1. Sb$_{2}$Se$_{2}$Te (space group #160), +1.5% biaxial strain in the (0001) plane: PBE+D3(BJ) softest optical mode frequency at q = 0 (negative if unstable) 50.42 cm^-1
2. ordered Ba$_{0.5}$Ca$_{0.5}$O (space group #123): rigid-ion Morse (force field) softest optical mode frequency at q = 0 (negative if unstable) 95.85 cm^-1
3. AuAgIn2Sn6 (space group C2): PET-OMat-S (machine-learned potential) softest optical mode frequency at q = 0 (negative if unstable) 18.40 cm^-1
4. As$_{2}$GaIn$_{2}$P (space group #119): DFT-PBE softest optical mode frequency at q = 0 (negative if unstable) 56.95 cm^-1
5. BeP$_{2}$Sc$_{2}$Te (space group #187), on the lattice of BeSc2P2Se: DFT-PBE softest optical mode frequency at q = 0 (negative if unstable) 70.40 cm^-1
6. PbTe$_{2}$Zn (space group #166): PET-OMAD-S (machine-learned potential) softest optical mode frequency at q = 0 (negative if unstable) 29.33 cm^-1
7. rutile (O$_{2}$Ti), +3% shear strain between [100] and [001]: DFT-PBEsol (remark: doubtful) softest optical mode frequency at q = 0 (negative if unstable) 32.34 cm^-1
8. Cs2HfI6 (space group Fm-3m), +2% biaxial strain in the (110) plane: DFT (r2SCAN) softest optical mode frequency at q = 0 (negative if unstable) 10.20 cm^-1, mean high-frequency relative permittivity 3.653, long-wavelength refractive index n$_{∞}$ averaged over polarisation directions 1.911
9. ordered Ga$_{0.75}$Al$_{0.25}$ (space group #123): PET-OMAD-S (machine-learned potential) softest optical mode frequency at q = 0 (negative if unstable) 38.67 cm^-1
10. cubic SrZrO3 (space group Pm-3m): DFT-PBE softest optical mode frequency at q = 0 (negative if unstable) -68.36 cm^-1
11. MgY2Te4 (space group P-6m2), +2% biaxial strain in the (0001) plane, other dimensions held: DFT-PBE softest optical mode frequency at q = 0 (negative if unstable) 30.80 cm^-1
12. cubic NbO$_{3}$Sr: MACE-MPA-0 (machine-learned potential) softest optical mode frequency at q = 0 (negative if unstable) 58.82 cm^-1
13. Ti3FeSi4 (space group R3): PET-OMat-S (machine-learned potential) softest optical mode frequency at q = 0 (negative if unstable) 138.5 cm^-1
14. hcp Ni (space group P63/mmc), -0.8% uniaxial strain along [1-100]: MEAM (force field) softest optical mode frequency at q = 0 (negative if unstable) 155.8 cm^-1
15. SiTi (space group #65): PET-MAD-S 1.6 (machine-learned potential) softest optical mode frequency at q = 0 (negative if unstable) 155.2 cm^-1
16. CsAlSe2 (space group Fd-3m): DFT-PBEsol softest optical mode frequency at q = 0 (negative if unstable) -94.60 cm^-1, optical birefringence (extraordinary minus ordinary) 0.000
17. ZrCuAl2 (space group P4/nmm): DFT-PBEsol softest optical mode frequency at q = 0 (negative if unstable) 125.3 cm^-1
18. GeInS$_{4}$Sb (space group #119): PET-MAD-S 1.6 (machine-learned potential) softest optical mode frequency at q = 0 (negative if unstable) -210.0 cm^-1
19. CsKI2 (space group P-3m1): DFT-PBEsol softest optical mode frequency at q = 0 (negative if unstable) 48.75 cm^-1
20. RhY$_{2}$Zn (space group #123): MACE-MPA-0 (machine-learned potential) softest optical mode frequency at q = 0 (negative if unstable) 80.72 cm^-1
21. tetragonal C$_{2}$Sr: PET-OMAD-S (machine-learned potential) softest optical mode frequency at q = 0 (negative if unstable) 186.1 cm^-1
22. LaO$_{6}$Pb$_{2}$Ta (space group #12): MACE-MPA-0 (machine-learned potential) softest optical mode frequency at q = 0 (negative if unstable) -47.14 cm^-1
23. ordered PtS$_{0.5}$Te$_{0.5}$, freestanding sheet: DFT-PBE softest optical mode frequency at q = 0 (negative if unstable) 94.38 cm^-1
24. SbScSeTe$_{2}$, freestanding sheet: DFT (LDA) softest optical mode frequency at q = 0 (negative if unstable) 54.96 cm^-1